Crystal & Space group & Case & Method & Result & measured \\
\hline
K8 Mo7 O24 Ta1 & P4/mmm & - & r²SCAN & formation energy -2.31 eV/atom & - \\
B1 Be2 Cu1 S4 & Pmn2$_1$ & - & r²SCAN & density 3.20 g/cm³; energy above competing phases 4 meV/atom; cohesive energy 4.50 eV/atom & - \\
Cd2 I6 Zn1 & Ccce & - & r²SCAN & net magnetic moment 0.00 μB/atom & - \\
Ni15 Sb10 Sm6 & P6$_3$/m & - & r²SCAN+rVV10 & lowest plasma frequency of any direction 1.35 eV; highest plasma frequency 3.14 eV; plasma frequency along a 1.35 eV; plasma frequency along b 1.35 eV; plasma frequency along c 3.14 eV; root-mean-square Fermi velocity 2.24 10⁵ m/s & - \\
Cd1 Hg5 S6 & P31m & - & HSE06 & net magnetic moment 0.00 μB/atom & - \\
B1 Mg2 Rh2 & Cmce & - & r²SCAN & phonon-limited resistivity at 300 K along the best direction in r2SCAN 4.40 μΩ cm; ratio of the highest to the lowest resistivity by direction in r2SCAN 2.38; phonon-limited resistivity at 77 K by Ziman's formula in r2SCAN 1.01 μΩ cm; rise of the phonon-limited resistivity with temperature at 300 K 0.394 % per K; Drude lifetime of the electrons at 300 K in r2SCAN 33.0 fs; plasma energy in r2SCAN 4.56 eV & - \\
Ta3Be2AlC & Fd-3m & - & r²SCAN & density 10.79 g/cm³; energy above competing phases 40 meV/atom; cohesive energy 6.53 eV/atom; states at Fermi level 0.30 per eV per atom & - \\
Al1 Li1 N28 Si13 W7 & R3 & - & HSE06 & computed band gap 2.90 eV & - \\
Na4Li8Sn3Sb & R3m & - & r²SCAN & formation energy -0.42 eV/atom & - \\
NiCo2(AsO4)2 & P21/c & - & r²SCAN+U & computed band gap 2.79 eV & - \\
As1 Ba1 Ce1 P1 & F$\bar{4}$3m & - & r²SCAN+rVV10 & formation energy -1.46 eV/atom & - \\
Mg1 O8 P2 Sn1 & C2/m & - & DD-RSH-CAM with spin-orbit coupling & computed band gap 7.29 eV & - \\
half-Heusler titanium cobalt antimonide & - & carriers: holes & PBEsol, with HSE06's band energies & hole mobility from full matrix elements, along the best axis 55 cm²/(V s); weighted hole mobility, the mobility times the density-of-states mass to the power 3/2 220 cm²/(V s); momentum relaxation time of holes 36 fs; size of the Seebeck coefficient with 10¹⁸ holes per cm³, by that model 590 μV/K; acoustic phonons' share of the holes' resistance, to the nearest 5% 25 %; holes' density-of-states mass on HSE06's bands 2.50 mₑ & - \\
Ba4 Bi3 O12 Sn1 & Im$\bar{3}$m & - & r²SCAN & shear modulus 73 GPa; Young's modulus 184 GPa & - \\
zinc blende gallium mononitride & - & - & r²SCAN & static dielectric constant 9.9 & static permittivity 9.4 (zincblende, 300 K) \\
Na1 O8 Rb2 Tl1 Zn6 & P2$_1$ & temperature: 300 & Boltzmann equation in r²SCAN & mean lattice thermal conductivity at 300 K by the Boltzmann equation in r2SCAN 1.22 W/(m K); lattice thermal conductivity in its worst direction at 300 K by the Boltzmann equation in r2SCAN 0.94 W/(m K); ratio of the best direction's lattice thermal conductivity to the worst's at 300 K by the Boltzmann equation in r2SCAN 1.62; mean width of the phonons, as a share of their frequency, in r2SCAN at 300 K 3.6 %; share of the lattice thermal conductivity that is tunnelling between modes in r2SCAN at 300 K 34 % & - \\
Hg3 S4 Se2 Zn3 & P$\bar{4}$m2 & bands: hse06, direction: fastest, kelvin: 300, field: 100, length: 50 & ensemble Monte Carlo (on r²SCAN's valleys corrected by HSE06) & mean velocity of electrons over their first 50 nm at 100 kV/cm 3.42 10⁷ cm/s; electron mobility along the field by Monte Carlo 720 cm²/(V s) & - \\
In1 N2 Sm1 & R$\bar{3}$m & - & r²SCAN+rVV10 & volume 14.2 Å³/atom & - \\
Mg1 Pb4 S4 Se1 & I4/m & - & r²SCAN+rVV10 & net magnetic moment 0.00 μB/atom & - \\
Rh1 Ru3 Sc3 Sn1 & R$\bar{3}$m & - & r²SCAN & density 8.45 g/cm³; energy above competing phases -20 meV/atom; cohesive energy 5.67 eV/atom; states at Fermi level 0.35 per eV per atom & - \\
molybdenum tetraboride & R$\bar{3}$m & - & r²SCAN+rVV10 & density 5.62 g/cm³; energy above competing phases 47 meV/atom; cohesive energy 6.47 eV/atom; states at Fermi level 0.16 per eV per atom & MoB4 (P63/mmc): density 6.176 g/cm³ \\
Cu32 Ga1 Ge3 Li16 Si12 & Fmmm & - & r²SCAN & density 6.10 g/cm³; energy above competing phases 27 meV/atom; cohesive energy 3.65 eV/atom; states at Fermi level 0.23 per eV per atom & - \\
Mg3AlHfTi3N8 & R-3m & - & r²SCAN & lowest plasma frequency of any direction 3.03 eV; highest plasma frequency of any direction 3.09 eV; plasma frequency along a 3.09 eV; plasma frequency along b 3.09 eV; plasma frequency along c 3.03 eV; root-mean-square Fermi velocity 4.62 10⁵ m/s & - \\
layered perovskite lanthanum dititanate & P2$_1$ & - & r²SCAN & formation energy -3.64 eV/atom & - \\